Computed values

Compound & System & Theory & Remark & Result \\
\hline
adsorbate-free cubic-phase TaN(100) with structural distortion & B atom (bonded to 3 Cl, and to N of the surface) of intact adsorbed BCl3, θ = 0.65 nm⁻² & RPBE ΔSCF on r2SCAN+rVV10 geometries & its lab check passed, but had no case like this; the thin slab distorts; the surface is metastable, as it has a lower form; the slab is probably too thin, so it may be 0.4 eV off; a bond of the surface opens & B 1s BE (vs. E_F, one-point calibration to experiment) 193.12 eV \\
bare Pt(111) surface & B atom (in BCl2; bonded to 2 Cl, and to 2 Pt of the surface) of the adsorbed product of the step BCl3 → BCl2* + Cl*, θ = 0.94 nm⁻² & r2SCAN ΔSCF on r2SCAN+rVV10 geometries & its lab check passed, but had no case like this; the program warned about the relaxation's electronic state; the product may have lower forms & B 1s BE (vs. E_F, one-point calibration to experiment) 190.17 eV \\
hydroxylated wurtzite ZnO(10-10), with 3.0 terminal OH, 3.0 bridging OH and 3.0 H2O per nm² & B atom (in BCl2; bonded to 2 Cl, and to 2 O of the surface) of the adsorbed product of the step O-H* + BCl3 → O-BCl2* + HCl, coverage 0.75 per nm² & PBEsol ΔSCF on r2SCAN+rVV10 geometries & its lab check passed, but had no case like this; the product may have lower forms & B 1s binding energy (referenced to the vacuum level of the adsorbate-free surface, calibrated to one measured line) 197.57 eV \\
bare Al(111) surface & B atom (in BH2; bonded to 2 H, and to 3 Al of the surface) of the adsorbed product of the step BH3 → BH2* + H*, θ = 0.91 nm⁻² & RPBE ΔSCF on r2SCAN+rVV10 geometries & its lab check passed, but had no case like this; the product may have lower forms & B 1s BE (vs. E_F, one-point calibration to experiment) 187.81 eV \\
am-HfO₂ with a surface F concentration of 6.7 at./nm² & B atom (bonded to 3 F, and to O of the surface) of intact adsorbed BF3, θ = 0.84 nm⁻² & HSE06 ΔSCF on r2SCAN+rVV10 geometries & its lab check passed, but had no case like this; one small patch, and a learned potential made the glass; the surface is metastable, as it has a lower form & B 1s binding energy (referenced to the vacuum level of the adsorbate-free surface, calibrated to one measured line) 199.75 eV \\
hydroxylated h-La₂O₃(0001) with 10.0 OH nm⁻² & B atom (in B2H6; bonded to 4 H) of reacted B2H6 (rearranged), θ = 0.83 nm⁻² & HSE06 ΔSCF on r2SCAN+rVV10 geometries & its lab check passed, but had no case like this; one of several forms of this termination; the surface is metastable, as it has a lower form; other products may be lower; a little less sure, as it converged slowly & B 1s binding energy (referenced to the vacuum level of the adsorbate-free surface, calibrated to one measured line) 191.94 eV \\